DFT results

[HSE06+BSE] strontium disulfide (SrS2) in I4/mcm, tetragonal, at p = 4.5 GPa: n(589 nm) with excitonic effects = 2.508
[HSE06+BSE] GaSiCN in P3m1: n(589 nm) with excitonic effects = 2.594
[HSE06+BSE] BaHBrCl in Pm, monoclinic: n(589 nm) with excitonic effects = 1.954
[HSE06+BSE] K2NiF4-type C2S in I4/mmm, tetragonal, shear strain of +4.5% between the [001] and [100] directions: n(589 nm) with excitonic effects = 1.967 [experiment: unstrained Ca2SiO4 (β (larnite), P21/c): refractive index = 1.715 (at 589 nm)]